Al<sub>2</sub>Ga<sub>6</sub>N<sub>7</sub>P (P3m1), V<sub>N</sub><sup>×</sup> (site 4 of 7), 48-atom cell by r2SCAN+D3(BJ) => DOS near E<sub>F</sub> (about ±0.4 eV) 0.088 states/eV per atom
RuRh7 (Fm-3m) by LDA => DOS near E<sub>F</sub> (about ±0.4 eV) 1.315 states/eV per atom
Al<sub>12</sub>Mo (Im-3), Ni<sub>Al</sub>, 4.17% Ni by PBEsol => DOS near E<sub>F</sub> (about ±0.4 eV) 0.464 states/eV per atom
Ni<sub>3</sub>TiSi<sub>4</sub> (Pmc2<sub>1</sub>), Sb<sub>Si</sub> (site 3 of 4), 6.25% Sb by TM => DOS near E<sub>F</sub> (about ±0.4 eV) 0.441 states/eV per atom
Zr<sub>3</sub>O<sub>2</sub> (R-3c) by HSE06 => DOS near E<sub>F</sub> (about ±0.4 eV) 0.172 states/eV per atom
Pt<sub>5</sub>CoSc<sub>3</sub>La<sub>6</sub> (C2/m), far pair by HSE06 => DOS near E<sub>F</sub> (about ±0.4 eV) 0.784 states/eV per atom
CuSc<sub>2</sub>Se (P2<sub>1</sub>/m) by LDA => DOS near E<sub>F</sub> (about ±0.4 eV) 0.754 states/eV per atom
MoZrN<sub>2</sub> (R-3), Nb<sub>Zr</sub> (site 2 of 2), 1 in 12 by HSE06 => DOS near E<sub>F</sub> (about ±0.4 eV) 0.229 states/eV per atom
In<sub>7</sub>Au<sub>2</sub>Ba<sub>3</sub> (R-3m) by r²SCAN => DOS near E<sub>F</sub> (about ±0.4 eV) 0.468 states/eV per atom
Y6Si2AsTe3 (P-1) by r²SCAN => DOS near E<sub>F</sub> (about ±0.4 eV) 0.223 states/eV per atom
Al<sub>3</sub>Pt<sub>2</sub> (P-3m1) by HSEsol => DOS near E<sub>F</sub> (about ±0.4 eV) 0.173 states/eV per atom
Al<sub>6</sub>CuRu<sub>3</sub> (C2), Fe<sub>Cu</sub>, 1 in 4 by rev-vdW-DF2 => DOS near E<sub>F</sub> (about ±0.4 eV) 0.341 states/eV per atom
PbPdYb (P-62m), Au<sub>Pd</sub> (next to 3 Pb and 6 Yb), 11.1% Au by LDA => DOS near E<sub>F</sub> (about ±0.4 eV) 0.498 states/eV per atom
Hf4GeC2P (P-6m2), B substituting for C, 1 in 8 by HISS => DOS near E<sub>F</sub> (about ±0.4 eV) 0.234 states/eV per atom
MnCo2Ge (Fm-3m), Sn substituting for Mn, 1 in 8 by PBEsol => DOS near E<sub>F</sub> (about ±0.4 eV) 0.417 states/eV per atom, degree of spin polarisation around E<sub>F</sub> 49.58 %, M<sub>tot</sub> per cell 37 Bohr magnetons, maximum local spin moment 3.084 Bohr magnetons
Cu<sub>2</sub>GeS<sub>2</sub>Se (Imm2), Sb<sub>Ge</sub>, 1 in 5 by r2SCAN+D3(BJ)-ATM => DOS near E<sub>F</sub> (about ±0.4 eV) 0.231 states/eV per atom
Zr6Al2P (P-62m) by TM => DOS near E<sub>F</sub> (about ±0.4 eV) 0.998 states/eV per atom
SnAu<sub>6</sub>Pd (P-6m2), Pb<sub>Sn</sub>, 1 in 6 by PBEsol => DOS near E<sub>F</sub> (about ±0.4 eV) 0.330 states/eV per atom
ScAl2Si (I-4m2) by r²SCAN => DOS near E<sub>F</sub> (about ±0.4 eV) 0.334 states/eV per atom
Al<sub>3</sub>WHf<sub>2</sub> (R-3m), Sn<sub>Al</sub>, 1 in 12 by LDA => DOS near E<sub>F</sub> (about ±0.4 eV) 0.638 states/eV per atom
Ti2Pt9Ge (P4/mmm), Cu substituting for Pt (site 1 of 4), 1 in 18 by r2SCAN+rVV10 => DOS near E<sub>F</sub> (about ±0.4 eV) 0.511 states/eV per atom
Ti3IrRhIn3 (P3), Pt substituting for Rh, 1 in 6 by r²SCAN => DOS near E<sub>F</sub> (about ±0.4 eV) 0.548 states/eV per atom
SnNi<sub>5</sub> (R32), Zn<sub>Ni</sub> (next to 9 Ni and 3 Sn), 1 in 20 by PBEsol (remark: doubtful: the average over energy may be far from the value at the Fermi level itself, and can even change the other way) => DOS near E<sub>F</sub> (about ±0.4 eV) 1.328 states/eV per atom
Co4IrPtPd2Si4 (I-42m) by OFR2 => DOS near E<sub>F</sub> (about ±0.4 eV) 0.770 states/eV per atom
ordered NbAs<sub>0.375</sub>P<sub>0.625</sub> (Pmm2) by LDA => DOS near E<sub>F</sub> (about ±0.4 eV) 0.302 states/eV per atom
Mo<sub>5</sub>Nb<sub>4</sub> (I4/mmm), vanadium-on-Nb substitution, 1 in 12 by HSE06 => DOS near E<sub>F</sub> (about ±0.4 eV) 0.494 states/eV per atom
InCu<sub>6</sub>Si (Pmm2), H<sub>i</sub><sup>×</sup>, 32-atom cell by HSE06 => DOS near E<sub>F</sub> (about ±0.4 eV) 0.212 states/eV per atom
ZrTi3C3N (R3m) by PBEsol => DOS near E<sub>F</sub> (about ±0.4 eV) 0.206 states/eV per atom
Bi<sub>2</sub>In<sub>2</sub>Cu (C2/c), Ag<sub>In</sub>, 1 in 12 by HSE06 => DOS near E<sub>F</sub> (about ±0.4 eV) 0.352 states/eV per atom
SnPd<sub>8</sub>Pt<sub>2</sub> (P-1), V<sub>Pd</sub><sup>×</sup> (site 1 of 4), 33-atom cell by r²SCAN => DOS near E<sub>F</sub> (about ±0.4 eV) 1.065 states/eV per atom
SnCa<sub>4</sub>P (P4/mmm), In<sub>Sn</sub>, 1 in 4 by HISS => DOS near E<sub>F</sub> (about ±0.4 eV) 0.297 states/eV per atom
B2 PdSc by r²SCAN => DOS near E<sub>F</sub> (about ±0.4 eV) 0.643 states/eV per atom